Calculated properties

| crystal | system | theory | remark | thermodynamic charge transition level ε(+2/+1) relative to the valence band maximum of monolayer WSe<sub>2</sub> [eV] |
|---|---|---|---|---|
| W_Hf defect near the amorphous HfO<sub>2</sub>/1L WSe<sub>2</sub> interface | at a depth of 1.8 Å in amorphous HfO<sub>2</sub> from interface 1, 5-fold coordinated by O | TASK | one site in one model; includes a wider rearrangement of the stack; the same calculation in HSE06 missed its lab check | 0.60 |